First-principles data

A freestanding (101) thin film (t = 1.88 nm) of Os$_2$Al$_3$ intermetallic [I4/mmm] (31 atomic planes thick, aluminum outermost on each side, initially 0.59 Å from the aluminum plane beneath, conduction along [010] at 300 K) was studied in DFT (r2SCAN) (remark: not checked against measurements; magnetic here, unlike the bulk, perhaps spuriously; functionals differ widely on its moments), where its ballistic conductance per width (Fermi level shifted by -0.2 eV) equals 14.3 G₀/nm, its ballistic conductance per width (Fermi level shifted by -0.1 eV) equals 12.5 G₀/nm, its ballistic conductance per width (Fermi level shifted by +0.1 eV) equals 9.86 G₀/nm and its ballistic conductance per width (Fermi level shifted by +0.2 eV) equals 10.4 G₀/nm. A freestanding (100) thin film (t = 1.22 nm) of PtAl intermetallic [P2$_1$3] (10 atomic layers, Al/Pt termination on both surfaces, each cut 0.92 Å above the next Al/Pt layer, ordered O adlayer on the top surface at 4.2 atoms/nm², T = 300 K, transport along the higher-conductance in-plane <100> direction) was studied in PBEsol on rescaled r2SCAN geometries (remark: not checked against measurements), where its ballistic conductance per width equals 3.88 G₀/nm, its ballistic conductance per cross-sectional area equals 0.247 ×10¹⁵ S/m², its ratio to the bulk's ballistic conductance per area equals 1.18, its ratio to the bulk's conductivity (at the same constant relaxation time) equals 0.819 and its ratio to the clean film's ballistic conductance (along the same crystal direction) equals 0.759.